DFT results

Compound  Space group  Method  Ionization potential [eV]
Sn5AlLuCa2Sr3O18(011) surface  P2_1/m  r²SCAN  4.8
Be2ClF7(010) surface  Cc  r2SCAN+rVV10  9.4